First-principles data

compound  space group  case  theory  remark  result
wurtzite AlN  P63mc, No. 186  Ti_Al-S_N pair, charge 0, spin 1, about C3v symmetry, nucleus: Ti with 4 N at 2.04 to 2.42 Å and 1 S at 2.35 Å, part of the defect and with the most spin  DD-PBE0 on HSE06 geometries  -  integrated spin magnetization in the atom's Voronoi volume 1.478 electrons
zinc-blende Si0.5Ge0.5  F-43m, No. 216  Co_i defect, an ordered alloy, charge 0, spin 3/2, about Td symmetry, nucleus: Si with 4 Ge at 2.40 Å, 4.61 Å from the atom with the most spin, mean of 12 alike  DD-PBE0 on HSE06 geometries  -  integrated spin magnetization in the atom's Voronoi volume 0.021 electrons
4H-CSi  P63mc, No. 186  Sc_Si-Mg_Si pair, 4H polytype, charge -1, spin 1, on the hexagonal site of Si and the quasi-cubic site of Si, about C1 symmetry, nucleus: Si with 4 C at 1.80 to 1.89 Å, 1.8 Å from the atom with the most spin  PBEsol on HSE06 geometries  the ground state is unsure  integrated spin magnetization in the atom's Voronoi volume 0.010 electrons
ordered Hf0.5Zr0.5O2  Pc, No. 7  W_Hf-F_O pair, polar orthorhombic phase, Hf and Zr in alternate (001) planes, charge 0, spin 3/2, on the O site with 2 Hf and 1 Zr at a mean 2.11 Å, about C1 symmetry, nucleus: Hf with 7 O at 2.04 to 2.23 Å, 3.33 Å from the atom with the most spin  r2SCAN on HSE06 geometries  -  integrated spin magnetization in the atom's Voronoi volume 0.009 electrons
zinc-blende AsGa  F-43m, No. 216  W_i defect, charge +2, spin 1, about C3v symmetry, nucleus: Ga with 4 As at 2.44 to 2.48 Å, 4.72 Å from the atom with the most spin, mean of 6 alike  DD-PBE0 on HSE06 geometries  -  integrated spin magnetization in the atom's Voronoi volume 0.005 electrons
zinc-blende GaP  F-43m  P on Ga's site, charge -1, spin 1/2, about C3v symmetry, nucleus: Ga with 4 P at 2.36 Å, 7.77 Å from the atom with the most spin, mean of 6 alike  HSE06  -  integrated spin magnetization in the atom's Voronoi volume 0.006 electrons; net s-electron spin within the atom's projector augmented-wave sphere 0.003 electrons; spin-up minus spin-down p occupation in the atom's PAW sphere 0.002 electrons
monoclinic HfO2  P21/c, No. 14  Y_Hf-W_Hf pair, charge -1, spin 1, about C1 symmetry, nucleus: Hf with 7 O at 2.00 to 2.29 Å, 3.4 Å from the atom with the most spin  HSE06  -  integrated spin magnetization in the atom's Voronoi volume 0.011 electrons; integrated d spin density inside the atomic PAW sphere 0.010 electrons
diamond-cubic Ge  Fd-3m  interstitial vanadium (V, which isn't a vacancy), at the measured lattice, charge +1, spin 2, about Td symmetry, nucleus: Ge with 4 Ge at 2.43 to 2.45 Å, 5.01 Å from the atom with the most spin, mean of 4 alike  HSE06  a mean over unlike nuclei or directions  integrated spin magnetization in the atom's Voronoi volume 0.005 electrons; net s-electron spin within the atom's projector augmented-wave sphere 0.004 electrons; spin-up minus spin-down p occupation in the atom's PAW sphere -0.003 electrons; integrated d spin density inside the atomic PAW sphere 0.001 electrons
hexagonal La2O3  P-3m1, No. 164  V_La-N_O pair, charge -3, spin 1/2, on the O site with 6 La at a mean 2.73 Å, about C1 symmetry, nucleus: La with 6 O at 2.37 to 2.78 Å and 1 N at 2.42 Å, 2.42 Å from the atom with the most spin  HSE06  -  integrated spin magnetization in the atom's Voronoi volume 0.058 electrons; net s-electron spin within the atom's projector augmented-wave sphere 0.006 electrons; spin-up minus spin-down p occupation in the atom's PAW sphere 0.025 electrons; integrated d spin density inside the atomic PAW sphere 0.018 electrons; f-orbital spin population in the atom's PAW sphere 0.011 electrons
monoclinic ZrO2  P21/c  W on Zr's site, charge -1, spin 3/2, about C1 symmetry, nucleus: W with 6 O at 2.03 to 2.23 Å, part of the defect and with the most spin  PBEsol on HSE06 geometries  -  integrated spin magnetization in the atom's Voronoi volume 1.987 electrons
alpha-Al2O3  R-3c  interstitial Pt, charge +1, spin 1/2, about C1 symmetry, nucleus: Pt with 5 O at 2.02 to 2.31 Å and 1 Al at 2.19 Å, part of the defect and with the most spin  r2SCAN on HSE06 geometries  -  integrated spin magnetization in the atom's Voronoi volume 0.646 electrons
quartz (O2Si)  P3221, No. 154  Hf_Si-Hf_Si pair, charge -1, spin 1/2, about C1 symmetry, nucleus: Si with 4 O at 1.58 to 1.63 Å, 5.15 Å from the atom with the most spin  HSE06  -  integrated spin magnetization in the atom's Voronoi volume 0.004 electrons; net s-electron spin within the atom's projector augmented-wave sphere 0.001 electrons; spin-up minus spin-down p occupation in the atom's PAW sphere 0.002 electrons; integrated d spin density inside the atomic PAW sphere 0.001 electrons
HfO4Si  I41/amd, No. 141  P_Si-Al_Si pair, charge +1, spin 1/2, about Cs symmetry, nucleus: Hf with 8 O at 2.06 to 2.29 Å, 2.2 Å from the atom with the most spin  PBEsol on HSE06 geometries  -  integrated spin magnetization in the atom's Voronoi volume -0.007 electrons
zinc-blende InP  F-43m, No. 216  V_P-Se_P pair, charge +1, spin 1/2, about C1 symmetry, nucleus: P with 4 In at 2.55 to 2.56 Å, 2.55 Å from the atom with the most spin  HSE06  this charge is never the stable one  integrated spin magnetization in the atom's Voronoi volume 0.071 electrons; net s-electron spin within the atom's projector augmented-wave sphere 0.007 electrons; spin-up minus spin-down p occupation in the atom's PAW sphere 0.034 electrons; integrated d spin density inside the atomic PAW sphere 0.001 electrons
zircon (O4SiZr)  -  N_O-F_O pair, charge +1, spin 1/2, about Cs symmetry, nucleus: Si with 3 O at 1.62 to 1.63 Å and 1 N at 1.74 Å, 1.74 Å from the atom with the most spin  r2SCAN on HSE06 geometries  -  integrated spin magnetization in the atom's Voronoi volume 0.010 electrons
wurtzite GaN  P63mc  Mn on Ga's site next to interstitial Li, charge +1, spin 2, about C1 symmetry, nucleus: Mn with 4 N at 1.91 to 2.13 Å and 1 Li at 2.35 Å, part of the defect and with the most spin  HSE06  -  integrated spin magnetization in the atom's Voronoi volume 3.804 electrons; net s-electron spin within the atom's projector augmented-wave sphere 0.029 electrons; spin-up minus spin-down p occupation in the atom's PAW sphere 0.056 electrons; integrated d spin density inside the atomic PAW sphere 3.641 electrons
diamond cubic Si  -  W_Si defect, charge -1, spin 1/2, about D2d symmetry, nucleus: Si with 4 Si at 2.35 to 2.36 Å, 5.95 Å from the atom with the most spin, mean of 4 alike  PBEsol on HSE06 geometries  -  integrated spin magnetization in the atom's Voronoi volume 0.006 electrons
tetragonal rutile O2Sn  -  Zn_Sn defect, charge +2, spin 2, about C2v symmetry, nucleus: Sn with 6 O at 2.02 to 2.19 Å, 3.72 Å from the atom with the most spin, mean of 4 alike  r2SCAN on HSE06 geometries  a lower, rearranged state exists  integrated spin magnetization in the atom's Voronoi volume -0.007 electrons
diamond (C)  -  Rh_C defect, charge 0, spin 1/2, about C3v symmetry, nucleus: C with 3 C at 1.48 to 1.52 Å and 1 Rh at 1.83 Å, 3.09 Å from the atom with the most spin, mean of 3 alike  r2SCAN on HSE06 geometries  -  integrated spin magnetization in the atom's Voronoi volume 0.029 electrons
beta-Si3N4  P63/m  Bi on Si's site, charge -2, spin 1/2, about Cs symmetry, nucleus: Bi with 4 N at 2.17 to 2.55 Å, part of the defect and with the most spin  PBEsol on HSE06 geometries  -  integrated spin magnetization in the atom's Voronoi volume 0.454 electrons
bixbyite In2O3  Ia-3  N on O's site next to Ti on In's site, charge +3, spin 1/2, on the In site with 6 O at a mean 2.19 Å, about C1 symmetry, nucleus: Ti with 5 O at 1.94 to 2.00 Å and 1 N at 1.97 Å, part of the defect, 1.97 Å from the atom with the most spin  r2SCAN on HSE06 geometries  -  integrated spin magnetization in the atom's Voronoi volume -0.022 electrons
rutile TiO2  P42/mnm  Mn on Ti's site, charge 0, spin 3/2, about D2h symmetry, nucleus: Ti with 6 O at 1.92 to 2.00 Å, 3.56 Å from the atom with the most spin, mean of 4 alike  DD-PBE0 on HSE06 geometries  -  integrated spin magnetization in the atom's Voronoi volume 0.006 electrons
N2OSi2  Cmc21, No. 36  O_N-N_O pair, charge +1, spin 1/2, about C1 symmetry, nucleus: Si with 4 N at 1.70 to 1.72 Å, 1.7 Å from the atom with the most spin  DD-PBE0 on HSE06 geometries  -  integrated spin magnetization in the atom's Voronoi volume -0.001 electrons